With DFT-LDA, we obtain for MnFeNi6 in P4/mmm (+1.6% biaxial strain in the (001) plane) a lattice parameter a of 3.508 Å, a lattice parameter c of 13.56 Å, a D_calc of 9.209 g/cm^3, an average nearest-neighbor distance ⟨dNN⟩ of 2.431 Å, a d_min(Fe–first shell) of 2.422 Å and a d_max from Fe to its first coordination shell of 2.481 Å. With DFT (PBEsol), we obtain for calcite-type manganese carbonate (-1% strain applied along the [11-20] axis) a lattice parameter a of 4.746 Å, a lattice parameter c of 15.46 Å, a D_calc of 3.823 g/cm^3, an average nearest-neighbor distance ⟨dNN⟩ of 1.465 Å, a d_min(Mn–first shell) of 2.153 Å and a d_max from Mn to its first coordination shell of 2.169 Å. Experimentally, unstrained MnCO3 (rhodochrosite, R-3c) has a = 4.74, c = 15.54 Å. Experimentally, unstrained MnCO3 (rhombohedral, R-3c) has a density of 3.7 g/cm³ (single crystal).